fluorite-type SiO2 (Fm-3m) by BLYP => ΔE relative to C2221 1439 meV atom⁻¹